[PBE+D3(BJ)] TiSeS [P-3m1, no. 164], +1.6% uniaxial deformation along [11-20]: lattice constant a = 3.417 Å, lattice constant c = 11.36 Å, density = 4.550 g/cm³, mean distance to the nearest neighbour = 2.471 Å, shortest distance from Se to its first shell of neighbours = 2.525 Å, longest distance from Se to its first shell of neighbours = 2.537 Å
[DFT (PBEsol)] Nd2CuO4 [I4/mmm], +0.75% biaxial strain in the (001) plane: lattice constant a = 3.921 Å, lattice constant c = 11.70 Å, density = 7.684 g/cm³, mean distance to the nearest neighbour = 2.157 Å, shortest distance from Nd to its first shell of neighbours = 2.304 Å, longest distance from Nd to its first shell of neighbours = 2.603 Å [expt.: unstrained Nd2CuO4 (I4/mmm): a = 3.94 Å; unstrained Nd2CuO4 (tetragonal, I4/mmm): density 7.3 g/cm³]
[DFT (r2SCAN)] IrCu2Al [R3m], at 5 GPa: lattice constant a = 4.089 Å, lattice constant c = 20.66 Å, density = 11.54 g/cm³, mean distance to the nearest neighbour = 2.447 Å, shortest distance from Al to its first shell of neighbours = 2.430 Å, longest distance from Al to its first shell of neighbours = 2.908 Å
[DFT (PBE)] Ti [P6/mmm], at 2 GPa: lattice constant a = 4.553 Å, lattice constant c = 2.817 Å, density = 4.714 g/cm³, mean distance to the nearest neighbour = 2.692 Å, shortest distance from Ti to another atom = 2.629 Å [expt.: Ti (hexagonal, P63/mmc) at ambient pressure: density 4.54 g/cm³; Ti (ω, P6/mmm) at ambient pressure: a = 4.625, c = 2.813 Å]